Computed values

Mn3AgN (P-4m2)
functional: PBE
cell parameter a: 4.009 Å
c: 3.884 Å
theoretical density: 7.625 g/cm³
⟨d_NN⟩: 2.126 Å

cubic BaSrHf₂O₆ (No. 225)
functional: WC
remark: doubtful
hole eff. mass (directional harmonic avg.): 1.196 m_e

SnSi5C6 (Cm), -1.2% biaxial strain in the (001) plane
functional: GFN1-xTB (tight binding)
effective mass of electrons: 0.66 m_e

hexagonal ordered W₀.₅Mo₀.₅O₂ (No. 187)
functional: PBE+D3(BJ)
remark: doubtful
average high-frequency dielectric constant: 9.318